| Crystal | Case | Method | Remark | Result |
|---|---|---|---|---|
| bare Ru(0001) | reaction [C4H7O]* + Ru(chd)(CO)3 → [C4H7O]Ru(chd)(CO)2* + CO (Ru(chd)(CO)3 = tricarbonyl(1,3-cyclohexadiene)ruthenium) at a full inhibitor layer of butanal (bound by butanal → C4H7O* + ½ H2; 3.8 per nm²), 1.57 nm² cell | rev-vdW-DF2//r²SCAN+rVV10 | not checked against measurements; an unconfirmed saddle | TS energy relative to separated reactants 1.99 eV; energy barrier with respect to the adsorbed state 2.62 eV |
| a-SiO₂ slab with 4.1 surface OH per nm² | reaction [C4H9O3P]H* + HfCl4 → [C4H9O3P]HfCl3* + HCl at a full inhibitor layer of butylphosphonic acid (bound by BuPO3H2 + OH* → PC4H10O3* + H2O; 3.4 per nm²), 1.45 nm² supercell | ωB97M-V//r²SCAN+rVV10 | not checked against measurements; an unconfirmed saddle; one patch of a glass that a learned potential made; the slab has a lower form | TS energy relative to separated reactants -1.27 eV; energy barrier with respect to the adsorbed state 0.96 eV |
| amorphous Al2O3 with 7.2 OH per nm² | reaction O-H* + Mo(NMe2)4 → O-Mo(NMe2)3* + HNMe2 (Mo(NMe2)4 = tetrakis(dimethylamido)molybdenum) at a full inhibitor layer of aniline (bound by aniline + OH* → C6H6N* + H2O; 4.5 per nm²), 1.11 nm² cell | HSE06-D3(BJ)//r²SCAN+rVV10 | not checked against measurements; from a constrained structure, not a true saddle; its electronic state is in doubt; one patch of a glass that a learned potential made; other bonds change too; the slab has a lower form | TS energy relative to separated reactants 10.70 eV; energy barrier with respect to the adsorbed state 11.41 eV; ΔE‡ shift of the TS level by the inhibitor (inhibited − uninhibited, best site on each) 11.72 eV |
| W (110), bare | reaction HfCl4 → HfCl3* + Cl* at a full inhibitor layer of trimethoxy(phenyl)silane (bound by SiPh(OMe)3 → SiC9H13O3* + ½ H2; 1.3 per nm²), 1.48 nm² supercell | optB88-vdW//r²SCAN+rVV10 | not checked against measurements | TS energy relative to separated reactants -1.06 eV; energy barrier with respect to the adsorbed state 0.38 eV; ΔE‡ shift of the TS level by the inhibitor (inhibited − uninhibited, best site on each) 1.38 eV; reaction energy to the adsorbed products, relative to the separated reactants -2.26 eV |
| β-Si3N4(0001) with 6.0 OH and 6.0 NH per nm² | reaction O-[C3H9Si]* + HfCl4 → O-HfCl3* + [C3H9Si]Cl at a full inhibitor layer of (dimethylamino)trimethylsilane (bound by SiMe3(NMe2) + H* → SiC3H9* + C2H7N; 2.0 per nm²), less one molecule per cell,, 1.50 nm² cell | ωB97M-V//r²SCAN+rVV10 | not checked against measurements; the slab has a lower form | TS energy relative to separated reactants 1.27 eV; energy barrier with respect to the adsorbed state 3.20 eV; reaction energy to the adsorbed products, relative to the separated reactants -0.38 eV; overall reaction energy, separated reactants to separated products 0.33 eV |